Task: estimate the r2SCAN+rVV10 result for Fe_6 cluster on the clean m-HfO2(-111) surface (lowest total energy among the structures sampled, no cluster-surface reaction) (remark: this method missed its lab check; rests on an intact structure that is metastable against reacting with the surface).
Answer: binding energy per atom relative to isolated adatoms (positive = bound) 1.19 eV and ΔE for detaching one adatom to infinite separation on the surface 1.56 eV